r2SCAN+D3(BJ) run on CuSe (#59) finished: density = 6.590 g/cm³, mean distance to the nearest neighbour = 2.394 Å, lattice constant a = 2.859 Å, lattice constant b = 3.907 Å, lattice constant c = 6.431 Å, mean distance from the Se site to its 4 nearest neighbours = 2.507 Å; vs measured: CuSe (P63/mmc): density = 5.99 g/cm³ (298 K)
r2SCAN+D3(BJ) run on Bi2SSe2 (#12) finished: density = 6.938 g/cm³, mean distance to the nearest neighbour = 2.736 Å, lattice constant a = 14.59 Å, lattice constant b = 4.074 Å, lattice constant c = 9.864 Å, β of the conventional cell = 96.73 °
r²SCAN run on CaCo3ZnAl (P2/m) finished: density = 5.627 g/cm³, mean distance to the nearest neighbour = 2.516 Å, lattice constant a = 5.042 Å, lattice constant b = 3.938 Å, lattice constant c = 5.184 Å, β of the conventional cell = 117.6 °
r²SCAN run on MgHfP2 (#166) finished: density = 5.866 g/cm³, mean distance to the nearest neighbour = 2.643 Å, mean distance from P to its 6 nearest neighbours = 2.656 Å
r²SCAN run on Zr2Te (#164) finished: density = 6.927 g/cm³, mean distance to the nearest neighbour = 2.961 Å, lattice constant a = 3.647 Å, lattice constant c = 6.454 Å, mean distance from the Te site to its 6 nearest neighbours = 2.961 Å
r2SCAN+D3(BJ) run on ordered In0.5Ga0.5S0.25Te0.25Se0.5 (#6) finished: density = 5.098 g/cm³, mean distance to the nearest neighbour = 2.491 Å, lattice constant a = 6.773 Å, lattice constant b = 3.893 Å, lattice constant c = 8.769 Å, β of the conventional cell = 104.7 °
r²SCAN run on ordered Sn0.75Si0.25O2 (#65) finished: density = 6.498 g/cm³, mean distance to the nearest neighbour = 1.904 Å, lattice constant a = 6.515 Å, lattice constant b = 6.530 Å, lattice constant c = 6.154 Å, mean distance from the Si site to its 6 nearest neighbours = 1.824 Å
r²SCAN run on spinel TiS2, (110) biaxial strain, ε = -0.75% finished: density = 3.182 g/cm³, mean distance to the nearest neighbour = 2.421 Å, shortest distance from Ti to its first shell of neighbours = 2.420 Å, longest distance from Ti to its first shell of neighbours = 2.427 Å, strain normal to the (110) plane = 0.451 %; vs measured: unstrained TiS2 (hexagonal, P-3m1): density = 3.22 g/cm³
r²SCAN run on MgCuAgHfTe4 (I-4) finished: density = 5.813 g/cm³, mean distance to the nearest neighbour = 2.669 Å, lattice constant a = 6.374 Å, lattice constant c = 12.44 Å, mean distance from Cu to its 4 nearest neighbours = 2.597 Å, mean distance from Ag to its 4 nearest neighbours = 2.812 Å
HSE06 run on ordered BeCdZn0.5Hg0.5S3 (#8) finished: density = 4.694 g/cm³, mean distance to the nearest neighbour = 2.282 Å, lattice constant a = 20.42 Å, lattice constant b = 3.844 Å, lattice constant c = 6.685 Å, β of the conventional cell = 109.0 °
r²SCAN run on ordered LaZnAl0.5Ga0.5 (#8) finished: density = 6.153 g/cm³, mean distance to the nearest neighbour = 2.804 Å, lattice constant a = 10.79 Å, lattice constant b = 4.651 Å, lattice constant c = 7.602 Å, β of the conventional cell = 134.4 °
r²SCAN run on Na2SbO3F (#107) finished: density = 4.294 g/cm³, mean distance to the nearest neighbour = 2.026 Å, lattice constant a = 3.867 Å, lattice constant c = 12.14 Å, mean distance from the Na site to its 9 nearest neighbours = 2.663 Å
r²SCAN run on Ta3Ru (#71) finished: density = 15.95 g/cm³, mean distance to the nearest neighbour = 2.770 Å, lattice constant a = 3.196 Å, lattice constant b = 4.535 Å, lattice constant c = 9.250 Å, mean distance from the Ta site to its 8 nearest neighbours = 2.800 Å
r²SCAN run on In3As2Sb (#186) finished: density = 5.552 g/cm³, mean distance to the nearest neighbour = 2.679 Å, lattice constant a = 4.414 Å, lattice constant c = 21.84 Å, mean distance from the In site to its 4 nearest neighbours = 2.714 Å
PBEsol run on MoNi2Cu (#123) finished: density = 9.746 g/cm³, mean distance to the nearest neighbour = 2.507 Å, lattice constant a = 2.600 Å, lattice constant c = 6.977 Å, mean distance from the Ni site to its 12 nearest neighbours = 2.557 Å
HSE06 run on MgCu2SiSeTe3 (#8) finished: density = 5.026 g/cm³, mean distance to the nearest neighbour = 2.468 Å, lattice constant a = 8.528 Å, lattice constant b = 8.567 Å, lattice constant c = 7.151 Å, β of the conventional cell = 125.8 °